Calculations on tetragonal LiIrSn₄ in I4/mcm with r²SCAN yield a density of 8.96 g/cm³, an energy above competing phases of -23 meV/atom, a cohesive energy of 3.91 eV/atom and a states at Fermi level of 0.20 per eV per atom.
With r2SCAN+rVV10, we obtain for monoclinic LaBi₅O₉ in Cm a density of 8.67 g/cm³, an energy above competing phases of 80 meV/atom and a cohesive energy of 4.53 eV/atom.
With r²SCAN, we obtain for orthorhombic NiCrO₄ in Cmcm a density of 4.27 g/cm³, an energy above competing phases of -91 meV/atom and a cohesive energy of 4.90 eV/atom.
Calculations on orthorhombic ZrMo₃B₂C₂ in Amm2 with r²SCAN yield a density of 8.02 g/cm³, an energy above competing phases of 63 meV/atom, a cohesive energy of 6.77 eV/atom and a states at Fermi level of 0.32 per eV per atom.
With r2SCAN+U, we obtain for orthorhombic Pb₄BiFeTi₄O₁₅ in Cmm2 a density of 7.58 g/cm³ and an energy above competing phases of 6 meV/atom.
With r2SCAN+U, we obtain for monoclinic CuMg₂IrO₆ in P2₁/c a density of 6.41 g/cm³ and an energy above competing phases of 47 meV/atom.
Calculations on tetragonal Hf₃Ge₂ in P4/mbm with r²SCAN yield a density of 12.06 g/cm³, an energy above competing phases of -13 meV/atom, a cohesive energy of 6.13 eV/atom and a states at Fermi level of 0.61 per eV per atom.
With r²SCAN, we obtain for post-spinel NaMn₂O₄ a density of 4.66 g/cm³, an energy above competing phases of -22 meV/atom and a cohesive energy of 4.78 eV/atom.
Calculations on tetragonal La₄TaN₅ in I4 with r²SCAN yield a density of 7.96 g/cm³, an energy above competing phases of 29 meV/atom, a cohesive energy of 6.26 eV/atom and a states at Fermi level of 0.32 per eV per atom.
With r2SCAN+U, we obtain for Mn2SbO2(AsO4) in Pnma a density of 4.82 g/cm³ and an energy above competing phases of 16 meV/atom.
With revTPSS, we obtain for gamma′-Ni₃Al a density of 7.77 g/cm³ and a states at Fermi level of 0.63 per eV per atom. When Ni3Al (Pm-3m) is measured, the density is 7.4 g/cm³ (L12).
With r²SCAN, we obtain for Ti2ZnN in P63/mmc a density of 5.55 g/cm³, an energy above competing phases of 38 meV/atom and a states at Fermi level of 0.49 per eV per atom.
Calculations on monoclinic AgCu₂F₆ in C2/m with r2SCAN+U yield a density of 5.05 g/cm³ and an energy above competing phases of 21 meV/atom.
With r²SCAN, we obtain for rhombohedral Y₅Zr₃N₈ in R3̄m a density of 6.39 g/cm³, an energy above competing phases of 4 meV/atom, a cohesive energy of 6.72 eV/atom and a states at Fermi level of 0.21 per eV per atom.
With r²SCAN, we obtain for tetragonal Li₄TaO₄ in I4/m a density of 4.77 g/cm³, an energy above competing phases of 105 meV/atom, a cohesive energy of 5.22 eV/atom and a states at Fermi level of 0.03 per eV per atom.
With r2SCAN+rVV10, we obtain for LaCCl in C2/m a density of 4.48 g/cm³, an energy above competing phases of 32 meV/atom, a cohesive energy of 5.95 eV/atom and a states at Fermi level of 0.35 per eV per atom.